* V_O + S near the interface of a-SiO$_2$ on a-InGaZnO$_4$ (model 2), 1.2 angstroms inside the InGaZnO$_4$ (amorphous) from interface 1: DFT-r2SCAN (remark: one site in one model; the defect moves or rebonds away from this site; a nearby site is lower; a lower structure may be missing; includes a wider rearrangement of the stack; not checked against measurements) passivation reaction energy (negative if exothermic) exchanging atoms with orthorhombic S8 (Fermi level at mid-gap of amorphous InGaZnO4) -0.64 eV, reaction energy of defect + H$_2$S → passivated defect + H$_2$ (negative if exothermic), Fermi level at mid-gap of amorphous InGaZnO$_4$ -0.36 eV